First-principles data

Calculations on the etch step H(g) → H (on its neighbour Si), with the surface's Si-Si parted (the first reaction of H• near the Si-Si back bond of (*GeCl)(*Si)2SiCl) on Si0.5Ge0.5(100)-(2×1), with one Cl on each dimer atom (near the site: one Si atom starts bonded to Si at 2.36, Si at 2.36, Si at 2.39, Ge at 2.41 Å, 1.22 nm² cell) with r2SCAN+rVV10 (remark: one random arrangement of the alloy) yield a d(Si–H) of the new bond in the product of 1.51 angstrom.